Calculated properties

1. otherwise clean GaAs(001)-c(4×4)α, reaction AsH2C(CH3)3(g) + CH3* → AsHC(CH3)3* + CH4(g) (exchange with a surface group; the molecule's H atom bonds to the surface group's C atom, and the rest of the molecule stays on the surface) at a surface Ga atom, a neighbouring As bears H, the dimer is the middle one of its block, 1.28 nm² cell: rev-vdW-DF2//r2SCAN+rVV10 (remark: not checked against measurements) adsorption energy before reaction (negative if bound) -0.78 eV, energy of the separated products relative to the separated reactants -0.25 eV, reaction energy from separated reactants to adsorbed products, before desorption -0.39 eV, energy cost of desorbing the gaseous product from the surface 0.14 eV
2. gas-phase oxidative addition TaHCp2 + CH3OH → TaH2(CH3O)Cp2: transition-state theory with Eckart tunneling on ωB97M-V//ωB97X-D3(BJ) (remark: this method missed its lab check on rates; needs a change of spin, so may be far slower; may be far slower at low pressure; a path in another spin may be far faster; strong spin-orbit coupling is left out) base-10 logarithm of the high-pressure-limit probability of reaction per collision on the singlet potential energy surface at 100 °C -6.9, base-10 logarithm of the high-pressure-limit probability of reaction per collision on the singlet potential energy surface at 200 °C -6.7, base-10 logarithm of the high-pressure-limit probability of reaction per collision on the singlet potential energy surface at 300 °C -6.6, base-10 logarithm of the high-pressure-limit probability of reaction per collision on the singlet potential energy surface at 400 °C -6.5
3. amorphous In-Ga-Zn oxide (In:Ga:Zn = 1:2:1), Ga atom (bonded to 4 O at 1.80 to 1.92 Å) (the higher in coupling of 2 such), defect-free, quenched sample 5: r²SCAN (remark: such values missed their lab check; a learned potential made the glass) ⁷¹Ga quadrupole coupling C_Q (eQV_zz/h) 22.5 MHz, electric-field-gradient (EFG) asymmetry η 0.81
4. H impurity at the Σ5 (210)[001] symmetric tilt grain boundary in face-centered cubic Al, one solute atom per 0.89 nm²: PBEsol (remark: only its sign in r2SCAN was checked against measurements) free-surface minus interface segregation energy per solute atom (Rice-Wang, negative = embrittling), with the most stable site on either fracture surface -0.34 eV
5. an extra O atom in amorphous Pd80Si20, mean over cells, at the most stable site: r²SCAN (remark: a learned potential made the glass) distance from O to the nearest host atom 1.66 Å, number of nearest neighbours of O 4
6. one Ta atom adsorbed on 6% biaxially tensile-strained free-standing pristine monolayer 1H-WSe2, where it lands: r2SCAN+rVV10 (remark: this method missed its lab check) d⊥ from the sheet mid-plane 3.04 Å
7. Si(100)-(2×1), with one OH and one H on each dimer, and every OH on the same side of the row, O atom (in C4H12O4Ti; bonded to C and Ti; one of 2 alike) of reacted Ti(OMe)4 (turned into C4H13O5Ti (with OH from the slab, on Si)), coverage 0.85 per nm²: HSE06 ΔSCF on r2SCAN+rVV10 geometries (remark: its lab check passed, but had no case like this; the surface is metastable, as it has a lower form; other products may be lower) BE(O 1s) relative to E_vac of the surface prior to adsorption (single-line experimental calibration) 536.23 eV
8. VSi2 (P6222), randomly placed interstitial O atoms, 12.2 per 100 lattice sites, begun with parallel moments, atoms at rest, averaged over directions, two spin channels in parallel: PBEsol + Kubo-Greenwood (remark: not checked against measurements; spin mixing could raise it; the true value may be far higher, owing to localization; the host has few or slow carriers, so it may be off severalfold; the interstitials may not be on their most stable site; another site could change it twofold or more) residual electrical resistivity 308 μΩ·cm, ratio of residual resistivity ρ0 to defect content 25 μΩ cm per % of sites
9. amorphous InGaO_x (In/Ga = 2/1), O atom (bonded to 2 In and 1 Ga; to 3 In and 1 Ga without the defect; 3.56 Å from the defect) at interstitial H (charge -1; as a hydroxyl; nearest metals Ga at 2.4 Å, In at 2.5 Å, In at 2.6 Å, In at 2.6 Å and In at 2.9 Å): LAK on r2SCAN geometries (remark: such values missed their lab check; a learned potential made the glass; it may ionize in a larger cell; metals trap two of the electrons, and in HSE06 such forms are almost never as stable as charge +1) ¹⁷O quadrupole coupling constant (C_Q) 3.97 MHz
10. Ta5N6 (P63/mcm), Sc migration by the interstitial mechanism: PBEsol on r2SCAN geometries (remark: not checked against measurements; a lower path may be missing; may be a little too low, as the path may rely on the cell's periodic images) Em in the (001) plane 4.86 eV, upper limit on the migration energy for diffusion in all three dimensions 7.18 eV, solution energy at the highest saddle point, relative to bulk Sc 3.24 eV
11. the gas-phase ion-pair formation e⁻ + VCpF → VCp⁺ + F⁻ + e⁻: CCSD(T)//ωB97X-D3(BJ) (remark: not checked against measurements) thermochemical reaction threshold ΔE(0 K) 9.05 eV
12. Si28B6P4O75 model of BPSG with three B and two P for every 14 Si, reaction B-O + H2S → B-SH + H-O of one molecule with one B-O bond, at one 1.38 Å bond picked as typical, with the attacked B bonded to 3 O, and the leaving O to 1 B and 1 P at an angle of 142° to the bond, with the molecule beside it, before it reacts: r2SCAN+rVV10 (remark: the glass is a bond-switching model) separation between the B under attack and the departing O 1.38 Å, interatomic distance from the attacked B center to the S of the reacting molecule 4.41 Å, r(S_mol···H_transferred) 1.34 Å, separation between the departing oxygen and the hydrogen being transferred 5.05 Å
13. HCHO* dissociation to CH2* + O* on the Ti5Si3(0001) surface exposing both Si and Ti: harmonic transition-state theory on RPBE//rev-vdW-DF2 (remark: the program warned about an electronic state) log10 of the forward rate coefficient in s⁻¹ at 200 °C 6.1, log10 of the forward rate coefficient in s⁻¹ at 300 °C 7.4, log10 of the forward rate coefficient in s⁻¹ at 400 °C 8.3, log10 of the reactive sticking probability at 300 °C 0.0
14. layered hexagonal (held flat) AlN with Mg on 16.7% of the cation sites and Hf on 16.7% of the cation sites, clamped to the wurtzite phase's (0001) plane at +1% biaxial strain, one quasi-random Al32Mg8Hf8N48 cell: HSE06 on r2SCAN+rVV10 geometries (remark: not checked against measurements) total energy difference with respect to the wurtzite-phase film 195.0 meV per formula unit
15. amorphous In-Ga-Zn oxide (In:Ga:Zn = 2:3:1), O atom (of a hydroxyl; neighbours In at 2.22 Å (which has 6 O), In at 2.23 Å (6 O), In at 2.27 Å (6 O); H at 0.989 Å; 0.99 Å from the defect) at interstitial H (charge -1; as a hydroxyl; nearest metals In at 2.6 Å, In at 2.7 Å, In at 2.7 Å, In at 2.8 Å and In at 2.9 Å): LAK on r2SCAN geometries (remark: such values missed their lab check; a learned potential made the glass; it may ionize in a larger cell; metals trap two of the electrons, and in HSE06 such forms are almost never as stable as charge +1; includes a lasting rearrangement of the glass) ¹⁷O quadrupole coupling constant (C_Q) -5.37 MHz, electric-field-gradient (EFG) asymmetry η 0.35
16. SiH3CH3 adsorbed on Ni/Si-terminated NiSi(111) precovered with 0.6 iPr-dad per nm², 1.54 nm² cell, iPr-dad: 1,4-diisopropyl-1,4-diazabutadiene: RPBE//rev-vdW-DF2 (remark: the same calculation in rev-vdW-DF2 missed its lab check on clean surfaces; an adsorbed state may be short-lived) energy of adsorption (negative = exothermic) 0.17 eV